| compound | space group | case | functional | density of states within about 0.2 eV of the Fermi level [states/eV per atom] |
|---|---|---|---|---|
| orthorhombic La4SbSe2S(110) slab | Imma, #74 | 9.1 Å film | r2SCAN meta-GGA | 0.434 |
| La2SbO2 | I4/mmm | - | DFT-LDA | 0.172 |